H2 adsorbed on TiN(111), with a full layer of O in the places of the next N, and H on one O in three (0.93 nm² cell) was studied in r2SCAN+rVV10, where its change in the cell's dipole moment on adsorption (positive if its positive end points outward) equals -0.01 e Å, its adsorbate-induced work function shift equals 0.02 eV, its ZPE correction to E_ads equals 0.06 eV and its ΔS_ads^harm at 250 °C, 1 bar equals -71 J/(mol K).